DFT results

Cadmium substituting for antimony (Cd(Sb)) (5-fold site) in Sr2Rh4BiSb3 (No. 21) (1 out of 9) was studied in PBEsol, where its substitution energy E_sub equals 1.54 eV.